formula	space group	method	remark	formation energy [eV atom⁻¹]	measured
monoclinic ZrHf₂SiO₈	Pm, No. 6	DFT (LDA)	doubtful: it includes the strain energy of another functional's geometry	-3.51	-
MnP-type NiSi	-	PW91	-	-0.49	formation enthalpy -89.6 kJ/mol (298 K)